## hydroxylated (1̄11) face of monoclinic-phase HfO₂ bearing 2.3 terminal and 2.3 bridging OH groups per square nanometer, Hf atom (bonded to 4 F, and to 2 O of the surface) of intact adsorbed HfF4, adsorbed at an areal density of 0.76/nm²
PBEsol ΔSCF on r2SCAN+rVV10 geometries results
remark: its lab check passed, but had no case like this; its calibration, in a metal, may not carry over; less sure for a transition metal in a compound
Hf 4f7/2 BE (vs. E_vac of the adsorbate-free surface, one-point calibration to experiment): 21.91 eV

## α-quartz SiO2(0001) with 9.7 geminal silanols per nm², Hf atom (in C12H33HfN4; bonded to 4 N, and to O of the surface) of reacted Hf(NEtMe)4 (turned into C12H33HfN4 (with H from the slab, on O)), coverage 0.70 per nm²
HSE06 ΔSCF on r2SCAN+rVV10 geometries results
remark: its lab check passed, but had no case like this; its calibration, in a metal, may not carry over; other products may be lower; less sure for a transition metal in a compound
Hf 4f7/2 BE (vs. E_vac of the adsorbate-free surface, one-point calibration to experiment): 20.63 eV